First-principles data

* Ti6TaCo5 [Immm], (001) surface, 12.6 Å film: r2SCAN (remark: doubtful) surface energy 2.3 J/m2
* (11-20) ZnAlPS surface [R3m], 5.7 Å film: r2SCAN+D3(BJ)-ATM electron affinity 4.4 eV
* Sc3As2Se [Immm]: optB88-vdW density of states within about 0.2 eV of the Fermi level 0.338 states/eV per atom
* Ca5YAg3 [Amm2]: rMS-RPBEl (remark: doubtful: it includes the strain energy of another functional's geometry) formation energy -0.2 eV/atom